Computed values

- Ti at the Σ5 (210)[001] symmetric tilt grain boundary in fcc Cu, replacing Cu, 7.0 solute atoms per nm²: r²SCAN + Landauer transport (remark: this method missed its lab check on pure metals' clean boundaries; the solute changed the boundary's structure; may not be converged; the boundary changed form in its last relaxation) ΔγGB (specific resistance change from the clean GB) 0.59 fΩ m², resistance-area product 0.731 fΩ m², R̄ 45.8 %, Landauer conductance per unit area 0.6268 ×10¹⁵ S/m²
- B solute at the (11-21)[1-100] STGB in hcp Ru, interstitial solute, N/A = 2.39 nm⁻²: r²SCAN + Landauer transport (remark: this method missed its lab check on pure metals' clean boundaries; may not be converged) ΔγGB (specific resistance change from the clean GB) 0.15 fΩ m², resistance-area product 0.546 fΩ m², R̄ 46.1 %, Landauer conductance per unit area 0.8444 ×10¹⁵ S/m²
- Mo substituting for Al at the Σ3 (112)[1-10] symmetric tilt grain boundary in CsCl-type NiAl, 1.24 solute atoms per nm²: PBEsol + Landauer transport (remark: the same calculation in r2SCAN missed its lab check on pure metals' clean boundaries; may not be converged) ΔγGB (specific resistance change from the clean GB) 0.314 fΩ m², resistance-area product 0.594 fΩ m², R̄ 38.4 %, Landauer conductance per unit area 0.6467 ×10¹⁵ S/m²
- P at the Σ3(110) twist GB in bcc Mo, replacing Mo, 4.75 solute atoms per nm²: LAK + Landauer transport (remark: the same calculation in r2SCAN missed its lab check on pure metals' clean boundaries; the solute changed the boundary's structure; may not be converged) ΔγGB (specific resistance change from the clean GB) 0.216 fΩ m², resistance-area product 1.01 fΩ m², R̄ 52.8 %, Landauer conductance per unit area 0.5244 ×10¹⁵ S/m²
- substitutional Cl on the Ru site at the Σ5(310)[001] symmetric tilt grain boundary of CsCl-type RuAl, boundary loaded with 3.55 solute atoms per nm²: LAK + Landauer transport (remark: the same calculation in r2SCAN missed its lab check on pure metals' clean boundaries) ΔγGB (specific resistance change from the clean GB) 0.12 fΩ m², resistance-area product 2.67 fΩ m², R̄ 77.7 %, Landauer conductance per unit area 0.2903 ×10¹⁵ S/m²
- Cl at the Σ3 (112)[1-10] symmetric tilt grain boundary in fcc Rh, substituting for Rh, 5.65 solute atoms per nm²: r²SCAN + Landauer transport (remark: this method missed its lab check on pure metals' clean boundaries; may not be converged) ΔγGB (specific resistance change from the clean GB) 0.243 fΩ m², resistance-area product 0.610 fΩ m², R̄ 58.6 %, Landauer conductance per unit area 0.9597 ×10¹⁵ S/m²